Calculated properties

crystal & space group & method & a-axis length [Å] & b-axis length [Å] & length of lattice vector c [Å] \\
\hline
Sn$_{2}$In$_{2}$Co$_{4}$La$_{3}$ & Immm, orthorhombic & DFT-PBE & 4.780 & 7.001 & 14.82 \\